Simulation summary

With rSCAN, we obtain for a (010)-oriented surface of HfSiO4 (Cmmm) (6.6 Å thick layer) an electron affinity (EA) of 4.99 eV. With DFT (LDA), we obtain for a 2D slab of HfZrS4 (P2/m) (1L) an electron affinity (EA) of 5.46 eV. With DFT (LDA), we obtain for a 2D slab of Bi2Te3 (R-3m) (1L) an electron affinity (EA) of 4.38 eV. Experimentally, Bi2Te3 (R-3m) has an electron affinity of 5.2 eV. With HSE06@PBE, we obtain for a (10-10)-oriented surface of wurtzite GaAs (P63mc) (3.4 Å thick layer) an electron affinity (EA) of 3.13 eV. In the lab, GaAs (cubic, F-43m) shows an electron affinity of 4.07 eV.